Calculated properties

Crystal; System; Theory; Remark; Result
bare monoclinic HfO2(001); "C atom (in CH3; bonded to 3 H, and to 2 Hf of the surface) of reacted AlMe2(OiPr) (split into C4H10AlO (on Hf and O) and CH3 (on Hf)), coverage 0.95 per nm²"; HSE06 ΔSCF on r2SCAN+rVV10 geometries; "not checked against measurements; the surface is metastable, as it has a lower form; other products may be lower"; core-level C 1s binding-energy shift (relative to C bonded to 3 H and Al in gaseous AlMe2(OiPr)) -0.83 eV
alpha-quartz SiO2(0001) bearing 9.7 geminal silanol groups per square nanometer; "C atom (in C6H20AlN3; bonded to 3 H and N; C-N 1.48 Å; one of 5 alike) of reacted Al(NMe2)3 (turned into C6H20AlN3 (with H2 from the slab, on O)), 0.70 nm⁻² coverage"; PBEsol ΔSCF on r2SCAN+rVV10 geometries; "not checked against measurements; other products may be lower"; core-level C 1s binding-energy shift (relative to C bonded to 3 H and N in gaseous Al(NMe2)3) 1.11 eV